According to DFT (PBEsol), Cu3Pt in Pm-3m has a room-temperature resistivity of 3.4 μΩ cm. Measurements on it find a resistivity of 2.7 μΩ cm (298 K, ordered, phonon part only).

At the HSEsol level, ordered Zn0.5Cd0.5At2 in P222_1 ([010]–[001] shear strain: +1.8%) shows a calculated band-gap energy of 2.59 eV.